First-principles data

## non-crystalline Ga-Zn oxide of metal composition Ga:Zn = 1:5, Zn atom (bonded to 4 O at 1.91 to 2.16 Å), non-defective cell, melt-quench realization 3
LAK on r2SCAN geometries results
remark: such values missed their lab check; a learned potential made the glass
C_Q(⁶⁷Zn): 21.4 MHz

## a Ga dangling bond (backed by three N) near the interface of SiO2 on the polar faces of GaN, 0.7 Å into the GaN from interface 1, the Ga face, (0001), of GaN against SiO2, total charge 0, reaction: among the atoms of Ga-H + H′2, a step that breaks Ga-O, Ga-H and H-H and forms Ga-H and H-H
HSE results
remark: one path at one site in one model; a more direct path may be much lower; not checked against measurements
energy of the activated complex (ref. charge-neutral passivated site alone and free H2): 0.93 eV

## the aqueous cleavage of the Sn-O bond of Sn(OH)3-OSn(OH)3 (a cluster model of SnO2) by water, 3 further explicit waters, in pure water, hydrolysis
r2SCAN-D4/SMD//B3LYP-D4 results
remark: this method missed its lab check; the change with temperature is unreliable; the metal has fewer neighbors than in many solids, so may react far more easily than its film; the metal may hold too few waters; ωB97M-V's barriers on metals are below measured ones; forms with a further bridge, which can be much lower, were left out
log10 of the reaction rate per bond in 1/s from the Eyring equation for pure water at 80 °C: 5.8
log10 of the reaction rate per bond in 1/s from the Eyring equation for pure water at 160 °C: 6.9

## Mo2C (Pbcn), Cd migration by the vacancy mechanism, on Mo's site, paired with a vacancy of Mo, axes a < c < b, rich limits set by the pure elements or spontaneous vacancies, ignoring other compounds
PBEsol on r2SCAN geometries results
remark: the same calculation in r2SCAN missed its lab check; diffusion in real samples may be far faster
Mo-rich activation energy for diffusion via equilibrium vacancies: 5.51 eV
C-rich activation energy for diffusion via equilibrium vacancies: 5.21 eV

## bare (0001) surface of α-Al2O3, C atom (in C2H6ClSi; bonded to 3 H and Si; C-Si 1.83 Å) of reacted SiMe2Cl2 (split into C2H6ClSi (on O) and Cl (on Al)), coverage = 0.73/nm2
r2SCAN on r2SCAN+rVV10 geometries results
remark: other products may be lower
Bader charge on C in the ground state: -0.83 e
Bader charge on core-ionised C, counting the hole's positive charge: -1.47 e
extra electrons in the adsorbate's Bader volumes with the core hole relative to the ground state (overestimate of charge transfer): 0.10

## isolated Ru adatom on a 1T-PtS2 monolayer
r2SCAN+rVV10 results
remark: this method missed its lab check on metal adatoms; a lower site may have been missed; the adatom is metastable, as it's lower once it enters or rearranges the surface; functionals disagree on its spin
E_ads (vs. isolated atom, negative = bound): -3.292 eV

## 4H-SiC, S_C-P_Si, 4H polytype, charge state +1, point group Cs
RPBE at r2SCAN's lattice results
interatomic distance d_P–C from the defect P, averaged over 3 adjacent C atoms: 1.809 Å

## the reactant complex of the gas-phase abstraction Rh(EtCp)(chd) + F → Rh(cyclo[C(CHCH3)CHCHCHCH])(chd) + HF, doublet; chd: 1,3-cyclohexadiene
ωB97X-D3(BJ) results
molar entropy at 298 K and 1 bar referenced to the isolated reactants: -112.6 J/(mol K)
length of the additional Rh-F bond between the two reactants: 1.97 Å
Rh-F MBO (additional reactant–reactant bond): 0.55
net charge of the first reactant fragment from Hirshfeld population analysis: 0.36 e
sum of atomic spin populations over the first reactant: 0.95

## am-Ta2O5 with a surface OH concentration of 4.7 per nm², C atom (in C4H12N2Ti; bonded to 3 H and N; one of 4 alike) of the adsorbed product of the step O-H* + O-Ti(NMe2)3* → (O)2Ti(NMe2)2* + HNMe2 (earlier: Ti(NMe2)4 binds at O-H and loses NMe2 as HNMe2), coverage = 0.79/nm2
r2SCAN on r2SCAN+rVV10 geometries results
remark: one small patch, and a learned potential made the glass; the surface is metastable, as it has a lower form; the product may have lower forms
Bader charge on C in the ground state: 0.32 e
Bader charge on core-ionised C, counting the hole's positive charge: -0.77 e
extra electrons in the adsorbate's Bader volumes with the core hole relative to the ground state (overestimate of charge transfer): 0.15
spread of the C 1s initial-state shifts across like atoms (highest minus lowest): 0.16 eV

## layered hexagonal (held flat) AlN with Li on 12.5% of the cation sites and P on 12.5% of the cation sites, stress-free, one quasi-random Al36Li6P6N48 cell
r2SCAN+rVV10 results
average Bader charge of Al: 2.52 e
average Bader charge of P: 3.38 e
average Bader charge of Li: 0.87 e
average Bader charge of N: -2.42 e

## clean MgO(100), ordered monolayer of the sulfonic acid C8H18O3S (R-SO3H → RSO3* + H*, R = octyl, H* on a surface anion), 3.79 molecules/nm², 1 per cell
BEEF-vdW on rev-vdW-DF2 geometries results
remark: not checked against measurements
energy of reaction per attached molecule starting from the unfunctionalised substrate and the gas (negative if downhill): -1.85 eV

## bare Al(111), surface Al atom (bonded to 5 Al, and to O and N of the adsorbate; 0.4 Å above the adsorbate-free surface's top heavy atom) beside intact adsorbed N2O, coverage 0.91 per nm²
r2SCAN ΔSCF on r2SCAN+rVV10 geometries results
remark: its lab check passed, but had no case like this; at best metastable, as a reacted form is lower
BE(Al 2p3/2) relative to the Fermi edge with single-line experimental calibration: 73.16 eV
Al 2p3/2 CLS relative to the substrate component: 0.51 eV
initial-state contribution to the Al 2p3/2 core-level shift relative to the substrate peak: 0.33 eV
final-state component of the Al 2p3/2 CLS (referenced to the substrate line): 0.18 eV

## bilayer of MoSiGeN4 (N-Si-N-Mo-N-Ge-N from the bottom) on MoSiGeN4 (N-Ge-N-Mo-N-Si-N from the bottom) sliding from AbBcBbA BcCaCcB to AbBcBbA CaAbAaC stacking, atomic planes listed from the bottom, A/B/C for anions and a/b/c for cations
r2SCAN+rVV10 results
remark: not checked against measurements
shear domain wall energy (Frenkel-Kontorova model): 1.642 eV/nm
tensile DW energy (FK model): 2.777 eV/nm
FK-model width of a tensile domain boundary: 11.12 nm

## clean (-111) face of ZrO2 in the monoclinic phase, C atom (bonded to 2 F and 2 C; one of 4 alike) of intact adsorbed octafluorocyclobutane, coverage = 0.75/nm2
HSE06 ΔSCF on r2SCAN+rVV10 geometries results
remark: its lab check passed, but had no case like this
BE(C 1s) relative to E_vac of the surface prior to adsorption (single-line experimental calibration): 296.97 eV

## pristine GaN(10-10) surface, reaction MeOH → OMe* + H* (dissociative adsorption), surface supercell of 0.99 nm²
RPBE//r2SCAN+rVV10 results
remark: not checked against measurements
adsorption energy prior to reaction, negative for binding: -0.51 eV
reaction energy from separated reactants to product: -1.37 eV
reaction energy for the lowest-energy site found, from separated reactants to product: -1.60 eV

## reaction of SiCl3F with HCl to form SiCl4 and HF in the gas phase
ωB97X-D3(BJ) results
entropy of reaction at 298 K and 1 bar: -13.3 J/(mol K)
ΔZPE_rxn: 3.3 kJ/mol

## alpha-quartz SiO2, V_O-S_O, charge -1, spin 1/2, about C1 symmetry, nucleus: Si with 3 O at 1.66 to 1.68 Å and 1 Si at 2.37 Å, 2.37 Å from the atom with the most spin
HSE results
remark: a lower, rearranged state exists; the isotropic part lacks core polarization
²⁹Si A-tensor principal component of least magnitude: -468 MHz
intermediate-magnitude principal value of the ²⁹Si hyperfine tensor: -479 MHz
largest-magnitude principal value of the ²⁹Si hyperfine tensor: -553 MHz

## a-InGaZnO (In:Ga:Zn = 1:3:6), O atom (bonded to 1 Ga and 3 Zn; 3.48 Å from the defect) at an O vacancy holding one H (charge -1; as H on metal; the missing O was bonded to 4 Zn; nearest metals Zn at 1.6 Å, Zn at 1.8 Å, Zn at 1.8 Å, Zn at 2.3 Å and Zn at 3.1 Å)
HSE06 on r2SCAN geometries results
remark: such values missed their lab check; a learned potential made the glass; metals trap two of the electrons, and in HSE06 such forms are almost never as stable as charge +1; the sign means little, as η is near 1
oxygen-17 quadrupolar coupling C_Q: 1.87 MHz

## the reaction Ta(CO)* → Ta* + CO* on ε-TaN(10-11)
non-spin-polarized r2SCAN+rVV10//rev-vdW-DF2 in VASP results
remark: the same calculation in rev-vdW-DF2 missed its lab check; these minima needn't be the lowest
forward barrier height from the neighboring reactant-side minimum to the saddle point: 0.998 eV
reverse barrier from the local minimum just after the transition state: 0.307 eV

## Si-Cl bond scission by HF in the halogen-etched Si model cluster Si(SiH3)3-Cl in water, 6 additional explicit water molecules, 1 M etchant, associative mechanism
ωB97M-V/SMD//B3LYP-D4 results
remark: this method missed its lab check
G_rel of the reactant complex (RC) at 25 °C, with the infinitely separated reactants set to zero: 30.3 kJ/mol
relative Gibbs energy of the intermediate adduct (25 °C, separated reactants taken as zero): 1.9 kJ/mol
ΔG of the product complex vs. separated reactants (25 °C): -14.9 kJ/mol

## aqueous conversion of [Bi(NO3)2(H2O)4]⁺ (distorted dodecahedral, singlet, ligand bound by 4 O) to [Bi(NO3)2(H2O)6]⁺ (dodecahedral, singlet, ligand bound by 2 O), balanced by liquid water; ligand, in any protonation state: nitrate
LC-ωPBE-D3(BJ)/SMD//B3LYP-D4 with no outer waters results
remark: not checked against measurements
standard Gibbs energy change at 25 °C: 18.6 kJ/mol

## C (Fd-3m), Ge on C's site next to Mg on C's site, net spin 1 μB at charge -1 and 0 μB at charge -2
DD-r2SCAN results
remark: it has rearranged away from the named sites; the pair isn't bound at some charges
ΔQ (-1/-2): 0.91 amu^½ Å
ΔR_max between charge states -1 and -2: 0.11 Å

## a-InGaZnO (In:Ga:Zn = 10:1:1), O atom (bonded to 3 In; 2.80 Å from the defect) at an O vacancy holding one H (charge -1; as H on metal; the missing O was bonded to 4 In; nearest metals In at 2.0 Å, In at 2.4 Å, Zn at 2.6 Å, In at 2.8 Å and In at 2.8 Å)
LAK on r2SCAN geometries results
remark: such values missed their lab check; a learned potential made the glass; it may ionize in a larger cell; metals trap two of the electrons, and in HSE06 such forms are almost never as stable as charge +1; includes a lasting rearrangement of the glass
oxygen-17 quadrupolar coupling C_Q: 3.37 MHz

## Si₂Ge≡Si• defect at the SiO2/Si0.5Ge0.5(001) interface, Si0.5Ge0.5 pseudomorphic to Si, 0.8 Å into the Si0.5Ge0.5 from interface 2, total charge 0, reaction: Si-H + HF → Si-F + H2
RPBE results
remark: one path at one site in one model; the reactants have a lower arrangement; not checked against measurements
barrier for the forward reaction: 1.27 eV
energy change of the reaction (products minus reactants): -0.28 eV